Simulation summary

## one Cr atom on free-standing monolayer 1H-MoS2 with a 21.8° tilt boundary of pentagons and heptagons, with S-S bonds, where it lands, in a periodic sheet of 120 atoms
r2SCAN+rVV10 results
remark: the cell has a second, opposite boundary
highest occupied level relative to vacuum on the atom side: -5.50 eV
energy of the lowest unoccupied state referenced to the atom-side vacuum level: -5.43 eV

## single Na atom on freestanding 1H-MoSe2 monolayer with one Se vacancy in the top Se layer, where it lands from above, in a periodic sheet of 80 atoms
r2SCAN+rVV10 results
highest occupied level relative to vacuum on the atom side: -4.64 eV
energy of the lowest unoccupied state referenced to the atom-side vacuum level: -4.03 eV

## one Hf atom on free-standing pristine monolayer 1H-MoTe2, where it lands, in a periodic sheet of 63 atoms
r2SCAN+rVV10 results
highest occupied level relative to vacuum on the atom side: -4.06 eV
energy of the lowest unoccupied state referenced to the atom-side vacuum level: -3.73 eV

## one Mn adatom on free-standing monolayer h-BN with a four-atom hole (one N and its three neighbours) whose 6 rim atoms are replaced by O, where it lands, in a periodic sheet of 68 atoms
r2SCAN+rVV10 results
highest occupied level relative to vacuum on the atom side: -3.70 eV
energy of the lowest unoccupied state referenced to the atom-side vacuum level: -2.08 eV

## one Au atom on free-standing monolayer 1H-WSe2 with a vacancy of one W and all its six Se neighbours, where it lands, in a periodic sheet of 74 atoms
HSE06+rVV10 on r2SCAN+rVV10 geometries results
highest occupied level relative to vacuum on the atom side: -5.57 eV
energy of the lowest unoccupied state referenced to the atom-side vacuum level: -4.90 eV

## Sr adatom on a free-standing 1H-MoS2 monolayer with a V_S2 column vacancy (top and bottom S of the same column missing), where it lands, in a periodic sheet of 79 atoms
r2SCAN+rVV10 results
highest occupied level relative to vacuum on the atom side: -4.49 eV
energy of the lowest unoccupied state referenced to the atom-side vacuum level: -3.74 eV

## one Ga atom on free-standing monolayer 1H-MoS2 with one S vacancy in the upper face, where it lands from above, in a periodic sheet of 80 atoms
r2SCAN+rVV10 results
highest occupied level relative to vacuum on the atom side: -5.40 eV
energy of the lowest unoccupied state referenced to the atom-side vacuum level: -4.86 eV

## h-BN monolayer, free-standing, with a 21.8° tilt grain boundary of 5- and 7-membered rings with like-atom N-N bonds, and one Li atom, where it lands from above, in a periodic sheet of 96 atoms
HSE06+rVV10 on r2SCAN+rVV10 geometries results
remark: the cell has a second, opposite boundary
highest occupied level relative to vacuum on the atom side: -2.88 eV
energy of the lowest unoccupied state referenced to the atom-side vacuum level: -2.16 eV

## one Ni atom on free-standing pristine monolayer h-BN, where it lands, in a periodic sheet of 72 atoms
r2SCAN+rVV10 results
highest occupied level relative to vacuum on the atom side: -3.99 eV
energy of the lowest unoccupied state referenced to the atom-side vacuum level: -2.57 eV

## one Sn atom on free-standing monolayer 1H-MoSe2 with two neighbouring empty Se columns, where it lands, in a periodic sheet of 77 atoms
HSE06+rVV10 on r2SCAN+rVV10 geometries results
highest occupied level relative to vacuum on the atom side: -5.65 eV
energy of the lowest unoccupied state referenced to the atom-side vacuum level: -4.47 eV

## one Cr atom on free-standing monolayer 1H-WS2 with a vacancy of one W and all its six S neighbours, where it lands, in a periodic sheet of 74 atoms
HSE06+rVV10 on r2SCAN+rVV10 geometries results
highest occupied level relative to vacuum on the atom side: -5.90 eV
energy of the lowest unoccupied state referenced to the atom-side vacuum level: -5.24 eV

## single Li adatom on a free-standing pristine 1T-HfS2 monolayer, where it lands, in a periodic sheet of 48 atoms
HSE06+rVV10 on r2SCAN+rVV10 geometries results
remark: the spin state depends on the k-mesh
highest occupied level relative to vacuum on the atom side: -4.73 eV
energy of the lowest unoccupied state referenced to the atom-side vacuum level: -4.48 eV

## Sn adatom on a free-standing 1H-MoTe2 monolayer with a V_Te2 column vacancy (top and bottom Te of the same column missing), where it lands, in a periodic sheet of 61 atoms
HSE06+rVV10 on r2SCAN+rVV10 geometries results
highest occupied level relative to vacuum on the atom side: -5.03 eV
energy of the lowest unoccupied state referenced to the atom-side vacuum level: -4.25 eV

## Y adatom on free-standing h-BN monolayer containing a four-atom nanopore (one N and its three nearest neighbours) with one H attached to each of its 6 rim atoms, where it lands, in a periodic sheet of 74 atoms
r2SCAN+rVV10 results
highest occupied level relative to vacuum on the atom side: -3.19 eV
energy of the lowest unoccupied state referenced to the atom-side vacuum level: -1.91 eV

## one Sb atom on free-standing monolayer 1T-HfS2 with one S vacancy in the upper face, where it lands from above, in a periodic sheet of 47 atoms
HSE06+rVV10 on r2SCAN+rVV10 geometries results
highest occupied level relative to vacuum on the atom side: -6.03 eV
energy of the lowest unoccupied state referenced to the atom-side vacuum level: -5.23 eV

## single Ag adatom on a free-standing pristine 1T-HfS2 monolayer, where it lands, in a periodic sheet of 48 atoms
r2SCAN+rVV10 results
remark: the spin state depends on the k-mesh
highest occupied level relative to vacuum on the atom side: -4.69 eV
energy of the lowest unoccupied state referenced to the atom-side vacuum level: -4.62 eV

## Cr (single atom) / free-standing pristine hexagonal SiO2 bilayer, where it lands, in a periodic sheet of 84 atoms
r2SCAN+rVV10 results
highest occupied level relative to vacuum on the atom side: -3.84 eV
energy of the lowest unoccupied state referenced to the atom-side vacuum level: -2.53 eV

## one Rh atom on free-standing pristine monolayer h-BN, at 6% biaxial tension, where it lands, in a periodic sheet of 72 atoms
r2SCAN+rVV10 results
highest occupied level relative to vacuum on the atom side: -4.49 eV
energy of the lowest unoccupied state referenced to the atom-side vacuum level: -3.30 eV

## one Cr atom on free-standing monolayer 1H-WSe2 with O in place of one Se of the upper face, where it lands from above, in a periodic sheet of 81 atoms
HSE06+rVV10 on r2SCAN+rVV10 geometries results
highest occupied level relative to vacuum on the atom side: -4.00 eV
energy of the lowest unoccupied state referenced to the atom-side vacuum level: -3.58 eV

## one Bi atom on free-standing monolayer h-BN with a four-atom hole (one N and its three neighbours) whose 6 rim atoms each carry one H, where it lands, in a periodic sheet of 74 atoms
HSE06+rVV10 on r2SCAN+rVV10 geometries results
highest occupied level relative to vacuum on the atom side: -5.87 eV
energy of the lowest unoccupied state referenced to the atom-side vacuum level: -3.25 eV

## one Fe atom on free-standing pristine monolayer InSe, where it lands, in a periodic sheet of 64 atoms
r2SCAN+rVV10 results
remark: the spin state depends on the k-mesh
highest occupied level relative to vacuum on the atom side: -4.27 eV
energy of the lowest unoccupied state referenced to the atom-side vacuum level: -4.15 eV

## one V atom on free-standing pristine monolayer InSe, where it lands, in a periodic sheet of 64 atoms
r2SCAN+rVV10 results
remark: the spin state depends on the k-mesh
highest occupied level relative to vacuum on the atom side: -4.08 eV
energy of the lowest unoccupied state referenced to the atom-side vacuum level: -3.92 eV

## Cd adatom on pristine freestanding monolayer h-BN, where it lands, in a periodic sheet of 72 atoms
r2SCAN+rVV10 results
highest occupied level relative to vacuum on the atom side: -5.71 eV
energy of the lowest unoccupied state referenced to the atom-side vacuum level: -1.11 eV

## one Ag atom adsorbed on free-standing monolayer h-BN with a six-atom (one-ring) hole whose 6 rim atoms are each capped by one H, where it lands, in a periodic sheet of 72 atoms
HSE06+rVV10 on r2SCAN+rVV10 geometries results
highest occupied level relative to vacuum on the atom side: -4.57 eV
energy of the lowest unoccupied state referenced to the atom-side vacuum level: -3.11 eV

## single Pd adatom on a free-standing pristine 1T-HfSe2 monolayer, where it lands, in a periodic sheet of 48 atoms
HSE06+rVV10 on r2SCAN+rVV10 geometries results
highest occupied level relative to vacuum on the atom side: -5.92 eV
energy of the lowest unoccupied state referenced to the atom-side vacuum level: -4.76 eV

## Fe adatom on free-standing h-BN monolayer containing a four-atom nanopore (one N and its three nearest neighbours) with one H attached to each of its 6 rim atoms, where it lands, in a periodic sheet of 74 atoms
HSE06+rVV10 on r2SCAN+rVV10 geometries results
highest occupied level relative to vacuum on the atom side: -4.45 eV
energy of the lowest unoccupied state referenced to the atom-side vacuum level: -2.23 eV

## free-standing pristine monolayer 1H-MoS2, at 4% biaxial tension
HSE06+rVV10 on r2SCAN+rVV10 geometries results
E_HOMO − E_vac: -6.21 eV
lowest unoccupied level relative to vacuum: -4.96 eV

## free-standing h-BN monolayer with one six-membered ring removed, plus one Zr adatom, where it lands, in a periodic sheet of 66 atoms
HSE06+rVV10 on r2SCAN+rVV10 geometries results
highest occupied level relative to vacuum on the atom side: -5.61 eV
energy of the lowest unoccupied state referenced to the atom-side vacuum level: -3.78 eV

## one Pd atom on a free-standing pristine MoSe2 monolayer with the trigonal prismatic 1H structure, where it lands, in a periodic sheet of 81 atoms
r2SCAN+rVV10 results
highest occupied level relative to vacuum on the atom side: -5.43 eV
energy of the lowest unoccupied state referenced to the atom-side vacuum level: -3.90 eV

## one Ru atom on free-standing monolayer 1H-WSe2 with O in place of one Se of the upper face, where it lands from above, in a periodic sheet of 81 atoms
HSE06+rVV10 on r2SCAN+rVV10 geometries results
highest occupied level relative to vacuum on the atom side: -5.01 eV
energy of the lowest unoccupied state referenced to the atom-side vacuum level: -3.47 eV

## one K atom on a free-standing pristine WS2 monolayer with the trigonal prismatic 1H structure, where it lands, in a periodic sheet of 81 atoms
HSE06+rVV10 on r2SCAN+rVV10 geometries results
remark: the spin state depends on the k-mesh
highest occupied level relative to vacuum on the atom side: -2.98 eV
energy of the lowest unoccupied state referenced to the atom-side vacuum level: -2.75 eV

## V/1T-HfS2 monolayer with one upper-face S monovacancy (one V atom, no substrate), where it lands from above, in a periodic sheet of 47 atoms
r2SCAN+rVV10 results
remark: the spin state depends on the k-mesh
highest occupied level relative to vacuum on the atom side: -4.76 eV
energy of the lowest unoccupied state referenced to the atom-side vacuum level: -4.61 eV